DFT results

1. Ru at the Σ11 [1-10] symmetric tilt grain boundary with (113) boundary plane in fcc Rh, solute coverage 1.19 atoms/nm²: RPBE (remark: the same calculation in r2SCAN missed its lab check; the solute's site lies off the boundary plane) minimum segregation energy over all sites, relative to the most stable bulk Rh site (negative if bound) -0.01 eV